Calculated properties

With hybrid DFT (HSE06), we obtain for an O vacancy with added 2 H near the interface of amorphous La2O3 on amorphous SiO2 (1.6 Å into the amorphous SiO2 from interface 1) (remark: one site in one model; not checked against measurements) an E<sub>bind</sub> (>0 if bound) with respect to 2 separate H_i at 3.5 Å inside a-SiO<sub>2</sub>, E<sub>F</sub> at the a-La<sub>2</sub>O<sub>3</sub> conduction-band minimum of -0.44 eV.

With DFT (r2SCAN), we obtain for a near-interface Si dangling bond (three N neighbours) with an extra Cl, Si<sub>3</sub>N<sub>4</sub> on polar-face Al<sub>0.25</sub>Ga<sub>0.75</sub>N (depth 5.1 Å in a-Si<sub>3</sub>N<sub>4</sub> from interface 2 with the N face (000-1) of Al<sub>0.25</sub>Ga<sub>0.75</sub>N) (remark: one site in one model; shallow levels aren't counted; a lower structure may be missing) a stable charge state across the Al<sub>0.25</sub>Ga<sub>0.75</sub>N band gap of 0.00 e.

With HSE06 on r²SCAN geometries, we obtain for Ge-doped BAs (F-43m, 5.7×10²⁰ cm⁻³, 1.56% of B sites substituted) (regularly spaced neutral dopants, constrained to the pristine r2SCAN cell, no SO coupling) (remark: not checked against measurements) an electron–dopant scattering potential (rms matrix element × cell volume) for states 0.66 Å⁻¹ apart and 0.01 eV from the band edge of 10 eV Å³.

With rev-vdW-DF2, we obtain for Pt(CH3)3Cp adsorbed on Si-terminated PtSi(011) (axes b < a < c) precovered with 3.8 N(CH3)2 per nm² (in-plane cell area 1.58 nm²) (remark: this method missed its lab check on clean surfaces; it binds differently on the clean surface) a shift in adsorption energy vs. the clean surface (positive if weaker) of 0.32 eV.

With optB88-vdW on rev-vdW-DF2 geometries, we obtain for an ordered monolayer of the carboxylic acid C7H5F9O2 (R-COOH → RCOO* + H*, R = 1H,1H,2H,2H-perfluorohexyl, H* on a surface anion) on clean monoclinic HfO<sub>2</sub>(-111) (remark: not checked against measurements; a small difference, which magnifies errors) a reaction energy per additional molecule as coverage goes from 2.29 to 3.44 nm⁻² (negative if favourable) of -2.5 eV.

With r²SCAN+rVV10, we obtain for a free-standing wurtzite (P6_3mc) GaN(0001) slab with 6 cation layers (2×2 supercell, 4 F⁻ adsorbed on the positive surface and as many H⁺ on the negative surface per 35 Å² cell) (remark: not checked against measurements; the relaxation didn't fully converge) a separation of cation layers 1 and 2 (layer 1 at the face with positive polarization charge) of 2.667 Å, a separation of cation layers 2 and 3 (layer 1 at the face with positive polarization charge) of 2.613 Å, a separation of cation layers 3 and 4 (layer 1 at the face with positive polarization charge) of 2.610 Å, a separation of cation layers 4 and 5 (layer 1 at the face with positive polarization charge) of 2.611 Å and a separation of cation layers 5 and 6 (layer 1 at the face with positive polarization charge) of 2.617 Å.

Calculations on a vacancy of Zr in ZrSiO4 (I41/amd) (charge -1, spin 1/2, about C1 symmetry, nucleus: Si with 4 O at 1.58 to 1.66 Å, 3.25 Å from the atom with the most spin) with hybrid DFT (HSE06) (remark: this charge is never the stable one; the state is in doubt; the isotropic part lacks core polarization) yield a ²⁹Si A-tensor principal component of least magnitude of -0.04 MHz, a ²⁹Si principal hyperfine coupling constant (intermediate in magnitude) of 0.98 MHz and a ²⁹Si principal hyperfine coupling constant of largest magnitude of 1.09 MHz.

With B3LYP-D4/C-PCM, we obtain for the TS1 structure on the aqueous-phase pathway for W–O scission of WO<sub>2</sub>(OH)-OWO<sub>2</sub>OH (a molecular model of WO<sub>3</sub>) by the H<sub>2</sub>PO<sub>4</sub>⁻ anion (3 further explicit waters, etchant at 1 mol/L, a path on which the metal first binds the new group; at this point: W-O forms) a W–O distance to the leaving group of 1.839 Å, a magnitude of the imaginary vibrational frequency of 61 cm⁻¹, an internuclear distance of the nascent W–O bond of 3.085 Å and an angle between the forming bond and the leaving-group bond of 75 deg.

Calculations on hexagonal GaN (P63mc) in which F substitutes for 1.39% of the N (dopant concentration 6.1×10²⁰ cm⁻³) (neutral dopant array, unrelaxed cell (undoped r2SCAN lattice), site symmetry m, SOC off) with DFT (r2SCAN) (remark: not checked against measurements; another form is close in energy, and other methods may prefer it; the conduction band edge is ill-defined) yield a ΔE<sub>C</sub> on doping, lowest sublevel of the split edge of -1.230 eV, a spectral weight of the lowest sublevel of the split CBM of 17 %, an energy shift on doping of the second-lowest component of the split conduction band minimum of 0.185 eV and a spectral weight of the second-lowest level of the split conduction band edge of 81 %.

Calculations on a Zn atom (neighbours O at 1.93, 1.99 and 2.02 Å; H at 1.68 Å; nearest metal In at 3.09 Å; 1.68 Å from the defect) at an O vacancy holding one H (charge -1; as H on metal; the missing O was bonded to 2 In and 2 Zn; nearest metals Zn at 1.9 Å, In at 2.1 Å, Zn at 2.7 Å, In at 3.0 Å and Ga at 3.2 Å) in amorphous In-Ga-Zn oxide (In:Ga:Zn = 1:1:2) with DFT (r2SCAN) (remark: not checked against measurements; a learned potential made the glass; metals trap two of the electrons, and in HSE06 such forms are almost never as stable as charge +1; without the cell's charged background, about 0.2 eV higher per unit of positive charge; with the core hole its sign may differ) yield an initial-state Zn 1s core-level shift (CLS) from the mean Zn binding energy in the defect-free film of 0.94 eV and a Zn 1s binding energy shift without final-state effects, relative to the same atom in the absence of the defect of 0.81 eV.

Calculations on the reaction N-Ta(NMe2)4* + N2H4 → N-Ta(NMe2)3(NHNH2)* + HNMe2 (co-reactant's ligand exchange; following N-H* + Ta(NMe2)5 → N-Ta(NMe2)4* + HNMe2; the grafted Ta is bonded to one NH of the surface) on β-Si<sub>3</sub>N<sub>4</sub>(0001) (NH<sub>2</sub>: 6.0/nm², NH: 6.0/nm²) (in-plane supercell area of 1.50 nm²) with rev-vdW-DF2//r²SCAN+rVV10 (remark: r2SCAN+rVV10 missed its lab check on barriers; a higher saddle may lie on the way) yield an activation energy from the adsorbed state of 1.25 eV, a barrier height measured from the separated reactants of 0.75 eV, an activation barrier for the reverse reaction, starting from the adsorbed products of 0.41 eV and an overall energy barrier including desorption (largest rise from any state to a subsequent one) of 1.25 eV.

Calculations on SiMe3(NMe2) adsorbed on bare 4H-SiC(11-20) (coverage 0.93 per nm², reacted: split into SiC4H12N (on C and Si) and CH3 (on Si), 1 Si-C bond opened) with HSE06-D3//r²SCAN+rVV10 (remark: the same calculation in r2SCAN+rVV10 missed its lab check; other products may be lower) yield a reactive adsorption energy from the gas (negative if exothermic) of -4.63 eV.